First-principles data

According to HSE06+SOC, electrons as charge carriers in tetragonal magnesium boron nitride (Mg3BN3) (P4/mmm) has an absolute Seebeck coefficient S(T = 600 K) at doping level N = 1e+18 cm⁻³ of -447 uV/K, an absolute Seebeck coefficient S(T = 600 K) at doping level N = 1e+19 cm⁻³ of -254 uV/K and an absolute Seebeck coefficient S(T = 600 K) at doping level N = 1e+20 cm⁻³ of -96 uV/K. According to r²SCAN+SOC, electrons in YbCuSb (P63/mmc) (remark: The undoped crystal's own electrons and holes change the coefficient by 10 μV/K or more up to 10²¹ per cm³ at 300 K, up to 10²¹ at 600 K and up to 10²¹ at 900 K, and the second set's often at heavier doping and lower temperature too. Those values hang on the overlap, and on giving electrons and holes the same relaxation time. r2SCAN can close a real gap) has an absolute Seebeck coefficient S(T = 600 K) at doping level N = 1e+18 cm⁻³ of -71 uV/K, an absolute Seebeck coefficient S(T = 600 K) at doping level N = 1e+19 cm⁻³ of -71 uV/K, an absolute Seebeck coefficient S(T = 600 K) at doping level N = 1e+20 cm⁻³ of -70 uV/K and an absolute Seebeck coefficient S(T = 600 K) at doping level N = 1e+21 cm⁻³ of -65 uV/K. At the r²SCAN+SOC level, electrons as charge carriers in monoclinic tantalum tetrachloride (TaCl4) (C2/m) (remark: The undoped crystal's own electrons and holes change the coefficient by 10 μV/K or more up to 10¹⁸ per cm³ at 900 K, and the second set's often at heavier doping and lower temperature too. Those values hang on the gap, and on giving electrons and holes the same relaxation time. r2SCAN usually makes a gap too narrow. HSE06 gives these bands a gap of 2.09 eV) shows an absolute Seebeck coefficient S(T = 600 K) at doping level N = 1e+18 cm⁻³ of -708 uV/K, an absolute Seebeck coefficient S(T = 600 K) at doping level N = 1e+19 cm⁻³ of -510 uV/K, an absolute Seebeck coefficient S(T = 600 K) at doping level N = 1e+20 cm⁻³ of -313 uV/K and an absolute Seebeck coefficient S(T = 600 K) at doping level N = 1e+21 cm⁻³ of -124 uV/K. According to r²SCAN+SOC, hole carriers in double perovskite Ca2AlTaO6 has an absolute Seebeck coefficient S(T = 600 K) at doping level N = 1e+18 cm⁻³ of 861 uV/K, an absolute Seebeck coefficient S(T = 600 K) at doping level N = 1e+19 cm⁻³ of 663 uV/K, an absolute Seebeck coefficient S(T = 600 K) at doping level N = 1e+20 cm⁻³ of 464 uV/K and an absolute Seebeck coefficient S(T = 600 K) at doping level N = 1e+21 cm⁻³ of 268 uV/K. At the HSE06+SOC level, electrons as charge carriers in tetragonal thallium gallium diselenide (TlGaSe2) (I4/mcm) shows an absolute Seebeck coefficient S(T = 600 K) at doping level N = 1e+18 cm⁻³ of -463 uV/K, an absolute Seebeck coefficient S(T = 600 K) at doping level N = 1e+19 cm⁻³ of -271 uV/K and an absolute Seebeck coefficient S(T = 600 K) at doping level N = 1e+20 cm⁻³ of -114 uV/K. According to r²SCAN+SOC, hole carriers in monoclinic bismuth titanate (remark: The holes are so heavy that they may hop rather than move in bands, which the calculation assumes) has an absolute Seebeck coefficient S(T = 600 K) at doping level N = 1e+18 cm⁻³ of 769 uV/K, an absolute Seebeck coefficient S(T = 600 K) at doping level N = 1e+19 cm⁻³ of 571 uV/K, an absolute Seebeck coefficient S(T = 600 K) at doping level N = 1e+20 cm⁻³ of 373 uV/K and an absolute Seebeck coefficient S(T = 600 K) at doping level N = 1e+21 cm⁻³ of 175 uV/K. At the HSE06+SOC level, hole carriers in monoclinic SrCaGeS4 (P2_1/m) shows an absolute Seebeck coefficient S(T = 600 K) at doping level N = 1e+18 cm⁻³ of 640 uV/K, an absolute Seebeck coefficient S(T = 600 K) at doping level N = 1e+19 cm⁻³ of 443 uV/K, an absolute Seebeck coefficient S(T = 600 K) at doping level N = 1e+20 cm⁻³ of 251 uV/K and an absolute Seebeck coefficient S(T = 600 K) at doping level N = 1e+21 cm⁻³ of 78 uV/K. At the r²SCAN+SOC level, hole carriers in hexagonal ordered W0.75Mo0.25Se2 (P-6m2) (remark: The undoped crystal's own electrons and holes change the coefficient by 10 μV/K or more up to 10¹⁸ per cm³ at 900 K, and the second set's often at heavier doping and lower temperature too. Those values hang on the gap, and on giving electrons and holes the same relaxation time. r2SCAN usually makes a gap too narrow. HSE06 gives these bands a gap of 1.31 eV) shows an absolute Seebeck coefficient S(T = 600 K) at doping level N = 1e+18 cm⁻³ of 607 uV/K, an absolute Seebeck coefficient S(T = 600 K) at doping level N = 1e+19 cm⁻³ of 411 uV/K, an absolute Seebeck coefficient S(T = 600 K) at doping level N = 1e+20 cm⁻³ of 226 uV/K and an absolute Seebeck coefficient S(T = 600 K) at doping level N = 1e+21 cm⁻³ of 70 uV/K. At the HSE06+SOC level, electrons in Al2Si4O10(O2) (P-1) (remark: The electrons are so heavy that they may hop rather than move in bands, which the calculation assumes) shows an absolute Seebeck coefficient S(T = 600 K) at doping level N = 1e+18 cm⁻³ of -714 uV/K, an absolute Seebeck coefficient S(T = 600 K) at doping level N = 1e+19 cm⁻³ of -516 uV/K, an absolute Seebeck coefficient S(T = 600 K) at doping level N = 1e+20 cm⁻³ of -318 uV/K and an absolute Seebeck coefficient S(T = 600 K) at doping level N = 1e+21 cm⁻³ of -119 uV/K. According to HSE06+SOC, electrons as charge carriers in stannite copper zinc germanium sulfide has an absolute Seebeck coefficient S(T = 600 K) at doping level N = 1e+18 cm⁻³ of -421 uV/K, an absolute Seebeck coefficient S(T = 600 K) at doping level N = 1e+19 cm⁻³ of -240 uV/K, an absolute Seebeck coefficient S(T = 600 K) at doping level N = 1e+20 cm⁻³ of -131 uV/K and an absolute Seebeck coefficient S(T = 600 K) at doping level N = 1e+21 cm⁻³ of -53 uV/K. According to HSE06+SOC, hole carriers in triclinic BaGeB2S6 (P1) has an absolute Seebeck coefficient S(T = 600 K) at doping level N = 1e+18 cm⁻³ of 766 uV/K, an absolute Seebeck coefficient S(T = 600 K) at doping level N = 1e+19 cm⁻³ of 567 uV/K, an absolute Seebeck coefficient S(T = 600 K) at doping level N = 1e+20 cm⁻³ of 369 uV/K and an absolute Seebeck coefficient S(T = 600 K) at doping level N = 1e+21 cm⁻³ of 170 uV/K. At the HSE06+SOC level, electrons as charge carriers in cubic Rb2SeCl6 (Fm-3m) shows an absolute Seebeck coefficient S(T = 600 K) at doping level N = 1e+18 cm⁻³ of -622 uV/K, an absolute Seebeck coefficient S(T = 600 K) at doping level N = 1e+19 cm⁻³ of -424 uV/K, an absolute Seebeck coefficient S(T = 600 K) at doping level N = 1e+20 cm⁻³ of -232 uV/K and an absolute Seebeck coefficient S(T = 600 K) at doping level N = 1e+21 cm⁻³ of -75 uV/K. At the r²SCAN+SOC level, electrons as charge carriers in monoclinic BaAl4O7 (C2/c) shows an absolute Seebeck coefficient S(T = 600 K) at doping level N = 1e+18 cm⁻³ of -476 uV/K, an absolute Seebeck coefficient S(T = 600 K) at doping level N = 1e+19 cm⁻³ of -281 uV/K and an absolute Seebeck coefficient S(T = 600 K) at doping level N = 1e+20 cm⁻³ of -112 uV/K. According to r²SCAN+SOC, hole carriers in chalcopyrite copper aluminum disulfide has an absolute Seebeck coefficient S(T = 600 K) at doping level N = 1e+18 cm⁻³ of 727 uV/K, an absolute Seebeck coefficient S(T = 600 K) at doping level N = 1e+19 cm⁻³ of 529 uV/K, an absolute Seebeck coefficient S(T = 600 K) at doping level N = 1e+20 cm⁻³ of 338 uV/K and an absolute Seebeck coefficient S(T = 600 K) at doping level N = 1e+21 cm⁻³ of 180 uV/K. According to r²SCAN+SOC, electrons in CaSn2S3 (I4/mmm) (remark: The undoped crystal's own electrons and holes change the coefficient by 10 μV/K or more up to 10¹⁹ per cm³ at 600 K and up to 10¹⁹ at 900 K, and the second set's often at heavier doping and lower temperature too. Those values, of which some even have their sign reversed, hang on the gap, and on giving electrons and holes the same relaxation time. r2SCAN usually makes a gap too narrow. HSE06 gives these bands a gap of 0.47 eV) has an absolute Seebeck coefficient S(T = 600 K) at doping level N = 1e+18 cm⁻³ of -18 uV/K, an absolute Seebeck coefficient S(T = 600 K) at doping level N = 1e+19 cm⁻³ of -299 uV/K, an absolute Seebeck coefficient S(T = 600 K) at doping level N = 1e+20 cm⁻³ of -151 uV/K and an absolute Seebeck coefficient S(T = 600 K) at doping level N = 1e+21 cm⁻³ of -56 uV/K. According to HSE06+SOC, electrons in Ag3WO3F3 (R3) has an absolute Seebeck coefficient S(T = 600 K) at doping level N = 1e+18 cm⁻³ of -539 uV/K, an absolute Seebeck coefficient S(T = 600 K) at doping level N = 1e+19 cm⁻³ of -343 uV/K, an absolute Seebeck coefficient S(T = 600 K) at doping level N = 1e+20 cm⁻³ of -160 uV/K and an absolute Seebeck coefficient S(T = 600 K) at doping level N = 1e+21 cm⁻³ of -49 uV/K.